First-principles data

PET-OMat-S+D3(BJ) (machine-learned potential) gives hexagonal WSTe (P-6m2, #187) (+3% [1-100] uniaxial strain) an E_strain of 9.499 meV/atom and a uniaxial stress (tension positive) of 4.754 GPa. DFT-PBEsol predicts that monoclinic In8P3As5 (Pm, #6) (under biaxial strain of -2% in the (001) plane) has an E_strain of 8.614 meV/atom and an avg. in-plane stress (+ = tension) of -2.582 GPa. Stillinger-Weber (force field) gives Cd2ZnSeTe2 (Imm2) (+3% biaxial strain in the (100) plane) an E_strain of 13.82 meV/atom and an avg. in-plane stress (+ = tension) of 2.393 GPa. DFT-PBEsol gives zinc-blende AlSb (-2.4% [110] uniaxial strain) an E_strain of 4.227 meV/atom and a uniaxial stress (tension positive) of -1.954 GPa. PET-OMAD-S (machine-learned potential) predicts that orthorhombic Ta2O5 (Cmmm, #65) (under biaxial strain of -0.8% in the (001) plane) has an E_strain of 3.239 meV/atom and an avg. in-plane stress (+ = tension) of -4.797 GPa. PET-OMat-S (machine-learned potential) predicts that Au3Cu3Sn2 (Amm2) (+1.5% shear strain between [010] and [100]) has an E_strain of 0.145 meV/atom and a shearing stress of 0.198 GPa. MACE-MPA-0 (machine-learned potential) predicts that tetragonal WMo5 (P4/mmm, #123) (under uniaxial strain of -2.4% in the [001] direction, other dimensions fixed) has an E_strain of 16.01 meV/atom and a uniaxial stress (tension positive) of -13.83 GPa. SevenNet-l3i5 (machine-learned potential) gives GeSiO4 (Cmmm) (+1.6% biaxial strain in the (001) plane) an E_strain of 5.569 meV/atom and an avg. in-plane stress (+ = tension) of 6.127 GPa. PET-OMAD-S+D3(BJ) (machine-learned potential) predicts that orthorhombic HfGeTe4 (Cmc21, #36) (under biaxial strain of +0.75% in the (010) plane) has an E_strain of 0.788 meV/atom and an avg. in-plane stress (+ = tension) of 0.629 GPa. DFT-r2SCAN predicts that Sn3Si4Ge7 (R3m) (+1.5% biaxial strain in the (0001) plane, other dimensions held) has an E_strain of 5.561 meV/atom and an avg. in-plane stress (+ = tension) of 2.367 GPa. PET-OMat-S (machine-learned potential) gives a free-standing 2D crystal of PtSSe (in-plane strain: +2%, biaxial) an E_strain of 8.398 meV/atom and an average in-plane stress (tensile positive) of 1.667 N/m. PBE+D3(BJ) gives trigonal In2Ga6Te3Se5 (P3m1, #156) (shear strain of +1.2% between the [1-100] and [0001] directions) an E_strain of 0.122 meV/atom and a shearing stress of 0.121 GPa.